formula  symmetry  method  result  measured
RbMnBi  P4/nmm  HSE06  calculated minimum direct band gap 1.12 eV  -
GaI3  Cmcm  HSE06  calculated minimum direct band gap 3.40 eV  -
RbLaV2O6  P4/mmm  r²SCAN+U  calculated minimum direct band gap 1.19 eV  -
Li3SbS4  I-43m  HSE06  calculated minimum direct band gap 3.06 eV; mass density 2.82 g cm⁻³; decomposition energy ΔEd (compound minus competing phases) 167 meV/atom  -
alpha-CrO(OH)  R3m  HSE06  calculated minimum direct band gap 4.92 eV  -
KAu3S2  R-3m  HSEsol  calculated minimum direct band gap 2.39 eV; mass density 5.92 g cm⁻³  -
Lu4B2O9  P21/c  HSE06  calculated minimum direct band gap 6.61 eV; mass density 8.43 g cm⁻³; decomposition energy ΔEd (compound minus competing phases) 30 meV/atom  -
KCr(SeO4)2  C2/m  HSE06  calculated minimum direct band gap 4.64 eV  -
KCuAu2S2  P2/c  HSE06  calculated minimum direct band gap 2.44 eV  -
NaAg3HfTe4  P-43m  HSE06  calculated minimum direct band gap 2.96 eV  -
Mn5Cl6  P-31m  r2SCAN  calculated minimum direct band gap 0.89 eV  -
K2PtTe  Cmcm  HSE06  calculated minimum direct band gap 1.01 eV  -
Li3AlN2  I-42d  PBE  calculated minimum direct band gap 2.84 eV  Li3AlN2 (cubic, Ia-3): band gap = 4.4 eV
Hf2Nb2O9  Ima2  HSE06  calculated minimum direct band gap 3.44 eV  -
InSnCl5  P21  HSEsol  calculated minimum direct band gap 3.46 eV; calculated SOC-corrected band gap 3.26 eV; mass density 3.16 g cm⁻³; decomposition energy ΔEd (compound minus competing phases) 82 meV/atom  -
LiAsF6  R-3  r²SCAN0  calculated minimum direct band gap 10.21 eV; mass density 3.57 g cm⁻³; decomposition energy ΔEd (compound minus competing phases) -145 meV/atom  -